compound & symmetry & theory & result & experiment \\
\hline
FeCo$_4$ & I4/m, #87 & DFT (r2SCAN) & net magnetization 2.20 T; spin polarisation P(E$_F$) -64 % & Fe0.2Co0.8 (alloy): saturation moment per atom = 1.95 μB \\
Sc$_{12}$Cu$_6$Sn & Im$\bar{3}$, #204 & DFT (r2SCAN) & average QTAIM atomic volume of Sc 14.8 Å³; average QTAIM atomic volume of Cu 25.7 Å³; average QTAIM atomic volume of Sn 43.3 Å³ & - \\
BaCuZnSn$_2$ & I$\bar{4}$m2, #119 & DFT (r2SCAN) & average Bader charge of Ba 1.24 e; average Bader charge of Cu -0.26 e; average Bader charge of Zn -0.02 e; average Bader charge of Sn -0.48 e & - \\
AgZn7Ga4 & P-3m1 & DFT (r2SCAN) & n(Ag 4d) per atom summed over filled states 9.9; occupied Ag 4d band center relative to the Fermi level -5.25 eV; n(Zn 3d) per atom summed over filled states 10; occupied Zn 3d band center relative to the Fermi level -7.83 eV; n(Ga 4s) per atom summed over filled states 1.4; occupied Ga 4s band center relative to the Fermi level -6.05 eV & - \\